When the (100) surface of Rh2Ge in Pnma (5.4 Å film) is calculated with r²SCAN, the average nearest-neighbor distance ⟨dNN⟩ is 2.449 angstrom, the slab thickness between the outermost nuclei is 4.119 angstrom and the shortest interatomic contact is 2.427 angstrom.
When SrMoF₆ (001) in Fm3̄m, no. 225 (thickness t = 13.0 Å) is calculated with r²SCAN, the average nearest-neighbor distance ⟨dNN⟩ is 2.000 angstrom, the slab thickness between the outermost nuclei is 12.59 angstrom and the shortest interatomic contact is 1.865 angstrom.
When the (110) surface of MgYNiCu in F-43m (9.2 Å film) is calculated with r²SCAN, the average nearest-neighbor distance ⟨dNN⟩ is 2.621 angstrom, the slab thickness between the outermost nuclei is 7.691 angstrom and the shortest interatomic contact is 2.607 angstrom.
When Zr₂VN₂ (110) in C2/m, no. 12 (thickness t = 16.4 Å) is calculated with r²SCAN, the average nearest-neighbor distance ⟨dNN⟩ is 2.053 angstrom, the slab thickness between the outermost nuclei is 15.95 angstrom and the shortest interatomic contact is 1.883 angstrom.
When the (110) surface of YbIr in Pm-3m (11.6 Å film) is calculated with r²SCAN, the average nearest-neighbor distance ⟨dNN⟩ is 2.850 angstrom, the slab thickness between the outermost nuclei is 9.709 angstrom and the shortest interatomic contact is 2.763 angstrom.
We ran r²SCAN on Nb₄N₅ (110) in I4/m, no. 87 (thickness t = 4.8 Å) and found that its average nearest-neighbor distance ⟨dNN⟩ is 2.005 angstrom, its slab thickness between the outermost nuclei is 4.253 angstrom and its shortest interatomic contact is 1.962 angstrom.
When a (101̄0)-oriented film of Mo₂Zn (~12 Å thick ({211} of the parent cubic lattice), outermost Mo replaced by Al) is calculated with PBEsol, the average nearest-neighbor distance ⟨dNN⟩ is 2.624 angstrom, the thickness between the outermost atoms is 10.22 angstrom and the substituent–host NN distance in the slab is 2.650 angstrom.
We ran r²SCAN on Y₂ScZr₃N₆ (010) in C2/m, no. 12 (thickness t = 9.8 Å) and found that its average nearest-neighbor distance ⟨dNN⟩ is 2.209 angstrom, its slab thickness between the outermost nuclei is 8.492 angstrom and its shortest interatomic contact is 2.123 angstrom.